| compound | case | method | remark | C 1s core-electron binding energy (CEBE) from the adsorbate-free substrate's vacuum level on a scale anchored to one measured line [eV] |
|---|---|---|---|---|
| dried amorphous SiO2, with strained, exposed Si and 1.4 free OH per nm² | C atom (bonded to H and 2 N) of intact adsorbed imidazole, coverage 0.69 per nm² | HSE06 ΔSCF on r2SCAN+rVV10 geometries | its lab check passed, but had no case like this; one small patch, and a learned potential made the glass; the surface is metastable, as it has a lower form | 293.91 |